{"compound": "elemental silicon-I", "system": "interstitial hydrogen next to a vacancy (H_i–Va_Si), charge 0, spin 1/2, about Cs symmetry, nucleus: Si with 3 Si at 2.34 Å, with the most spin", "method": "HSE06", "remark": "the isotropic part lacks core polarization", "smallest-magnitude principal value of the ²⁹Si hyperfine tensor [MHz]": -235, "²⁹Si principal hyperfine coupling constant (intermediate in magnitude) [MHz]": -235, "largest-magnitude principal value of the ²⁹Si hyperfine tensor [MHz]": -412}